Simulation summary

r2SCAN on HSE06 geometries run on monoclinic ZrO2 (P21/c), Mg on Zr's site next to a vacancy of O, charge +1, spin 1/2, on the O site with 3 Zr at a mean 2.09 Å, about C1 symmetry, nucleus: Mg with 6 O at 2.06 to 2.19 Å, part of the defect, 2.19 Å from the atom with the most spin (remark: this charge is never the stable one; the isotropic part lacks core polarization) finished: ²⁵Mg Fermi contact term a_iso = 2.38 MHz, anisotropic ²⁵Mg hyperfine coupling constant b (A∥ = a + 2b) = -0.28 MHz
rev-vdW-DF2 run on reaction Ir(EtCp)(chd)* → Ir(EtCp)* + chd* on Ir(111) precovered with 5.6 NH per nm², 1.61 nm² cell, chd: 1,3-cyclohexadiene (remark: this method missed its lab check on clean surfaces' barriers; the surface itself rearranges; counts from the reactant's rearranged layer; the top may be too high, as its layer is in a higher form than the reactant's; the search may have missed a lower arrangement of the layer; DFT didn't follow the whole path) finished: ETS − E(gas-phase reactant) = 1.50 eV
r²SCAN run on amorphous In-Ga-Zn-O (In:Ga:Zn = 3:2:1), Ga atom (bonded to 4 O; 3.27 Å from the defect) at an O vacancy holding one H (charge +1; as H on metal; the missing O was bonded to 2 In, 1 Ga and 1 Zn; nearest metals Ga at 1.8 Å, Zn at 2.1 Å, In at 2.2 Å, In at 2.5 Å and In at 3.4 Å) (remark: such values missed their lab check; a learned potential made the glass) finished: NQCC C_Q for Ga-71 = 11.2 MHz, EFG asymmetry parameter η = 0.20
LAK on r2SCAN geometries run on a-In-Zn-O (cation ratio In:Zn = 2:1), O atom (bonded to 3 In; to 4 In without the defect; 2.61 Å from the defect) at an O vacancy (charge +2; the missing O was bonded to 2 In and 1 Zn; nearest metals Zn at 1.5 Å, In at 2.1 Å, Zn at 2.7 Å, In at 2.9 Å and Zn at 3.1 Å) (remark: such values missed their lab check; a learned potential made the glass) finished: ¹⁷O C_Q = 2.13 MHz